Simulation summary

r2SCAN gives orthorhombic BeAl$_2$O$_4$ (Pnma) a theoretical derivative of the energy gap with respect to ln V of -12.25 eV, a hydrostatic pressure coefficient of E$_g$ of 51.7 meV per GPa and a theoretical hydrostatic deformation potential of the lowest direct gap (dE_g^dir/dlnV) of -12.25 eV.

r2SCAN gives Fe7AlN2 (Fm-3m) a K$_0$ of 207 GPa.

r2SCAN gives tetragonal FePdAl$_2$ (P4/mmm) a shear modulus of 95 GPa and a modulus of elasticity in tension of 234 GPa.

r2SCAN predicts that monoclinic Ti$_2$TcO$_6$ (P2/m) has a largest atom-resolved magnetic moment of 1.54 μB and a magnetisation μ$_{0M}$ of 0.00 T.

PBEsol+DMFT at 600 K, paramagnetic predicts that cubic Zn$_2$CrO$_4$ (Fd$\bar{3}$m) (double counting: following, kelvin: 600) has a DMFT band gap in the paramagnetic phase of 1.1 eV, a maximum persistent local magnetic moment along one axis in the paramagnetic state (DMFT) of 1.90 μB and a largest instantaneous local magnetic moment along one axis from DMFT of 2.24 μB.

r2SCAN predicts that cubic Si$_7$C (P$\bar{4}$3m) has a theoretical energy band gap of 0.0 eV.

r2SCAN+U gives monoclinic Cu$_2$Co$_3$O$_5$ (C2/m) a formation energy per atom of -1.0 eV/atom.

r2SCAN+rVV10 predicts that tetragonal Sc$_4$As$_3$ (I4/mmm) (remark: the magnetic order is undecided) has a largest atom-resolved magnetic moment of 0.43 μB, a magnetisation μ$_{0M}$ of 0.07 T, a magnitude of the spin polarisation of the Fermi-level density of states of 5 % and an energy by which FM order is favored over the best competing order of 0.0 meV per magnetic atom.

r2SCAN gives orthorhombic P$_2$O$_5$ (C222$_1$) a total magnetic moment per atom of 0.0 Bohr magnetons per atom.

HSE06 predicts that tetragonal MnGa(AsO$_4$)$_2$ (I$\bar{4}$) has a formation energy per atom of -1.5 eV/atom.

r2SCAN+DMFT at 600 K with a fixed double counting, paramagnetic gives Sc3Co2Pd4Sn3 (I4/mmm) (double counting: fixed, bands: r2scan, kelvin: 600) a DMFT spectral gap in the paramagnetic state of 0.0 eV, a maximum persistent local magnetic moment along one axis in the paramagnetic state (DMFT) of 0.53 μB and a largest instantaneous local magnetic moment along one axis from DMFT of 1.42 μB.

r2SCAN+U gives rhombohedral NaLi$_2$MnAl$_3$O$_7$ (R3m) a volumetric mass density of 3.77 g cm⁻³ and a signed distance to the hull of all other phases (positive above) of 57 meV per atom.

r2SCAN gives triclinic Cs$_{10}$MoAs$_{14}$O$_2$S$_2$I$_2$ (P1) a volumetric mass density of 3.66 g cm⁻³, a signed distance to the hull of all other phases (positive above) of 33 meV per atom and an E$_{coh}$ per atom of 3.07 eV/atom.

r2SCAN+rVV10 gives tetragonal Nb$_2$VO$_3$ (P4/mmm) (remark: the magnetic order is undecided) a largest atom-resolved magnetic moment of 1.26 μB, a magnetisation μ$_{0M}$ of 0.00 T, a magnitude of the spin polarisation of the Fermi-level density of states of 0.00 % and an energy by which FM order is favored over the best competing order of -1 meV per magnetic atom.

HSE06 predicts that tetragonal LiCdZnInTe$_4$ (I$\bar{4}$) has a mean atomic volume of 32 A^3/atom.

r2SCAN predicts that orthorhombic Zn$_3$O$_2$ (C222$_1$) has a volumetric mass density of 6.01 g cm⁻³, a signed distance to the hull of all other phases (positive above) of 42 meV per atom, an E$_{coh}$ per atom of 3.29 eV/atom and a N(E$_F$) of 0.08 per eV per atom.

HSE06 predicts that rhombohedral NiCoO$_2$ (R$\bar{3}$m) has a theoretical smallest direct band-gap energy E$_g$,dir of 4.36 eV.

r2SCAN gives cubic FePd$_6$Pt (110) (Fm$\bar{3}$m) a surface energy σ of 1.8 J/m2.

r2SCAN+rVV10 predicts that VSiSe3 (R-3) has a K$_0$ of 38 GPa.

r2SCAN gives rhombohedral Ti$_2$Mo$_3$Al$_5$ (R$\bar{3}$m) a mean atomic volume of 15 A^3/atom.

r2SCAN with spin-orbit coupling in second variation predicts that hexagonal CsCr$_2$OsO$_6$ (P6$_3$22) has a r2SCAN orbital moment on the atom with the largest magnetic moment of -0.025 μB.

r2SCAN predicts that triclinic Bi$_4$IrO$_9$ (P1) has a formation energy per atom of -1.1 eV/atom.

r2SCAN gives tetragonal LaNbO (P4/nmm) a mean atomic volume of 17 A^3/atom.

r2SCAN gives rhombohedral Fe$_5$Co$_2$ (11$\bar{2}$0) (R$\bar{3}$m) a WF of 4.9 eV.

r2SCAN predicts that hexagonal Co$_2$GaGe (P$\bar{6}$m2) has a theoretical energy band gap of 0.0 eV.

r2SCAN predicts that orthorhombic Zr$_2$Re$_2$OsZn (Cmcm) has a total magnetic moment per atom of 0.0 Bohr magnetons per atom.

r2SCAN+U predicts that rhombohedral Cu$_3$WO$_6$ (R$\bar{3}$) has a K$_0$ of 174 GPa.

r2SCAN+U gives Cs3Fe3Ru4O16 (P-43m) a largest atom-resolved magnetic moment of 3.58 μB, a magnetisation μ$_{0M}$ of 0.07 T and an energy by which FM order is favored over the best competing order of -294 meV per magnetic atom.

r2SCAN gives the (02-21) surface of Mn2FeIr (P3121) a surface energy σ of 2.0 J/m2.

r2SCAN+rVV10 gives monoclinic BiIn$_3$Te$_6$ (P2$_1$/c) a theoretical smallest direct band-gap energy E$_g$,dir of 0.60 eV.

r2SCAN gives tetragonal Ba$_2$V$_3$MoAs$_4$ (P4/nmm) a mean atomic volume of 22 A^3/atom.

r2SCAN+rVV10 gives rhombohedral Ta$_4$SnAs$_5$ (R$\bar{3}$m) a volumetric mass density of 10.81 g cm⁻³, a signed distance to the hull of all other phases (positive above) of 206 meV per atom, an E$_{coh}$ per atom of 5.57 eV/atom and a N(E$_F$) of 0.32 per eV per atom.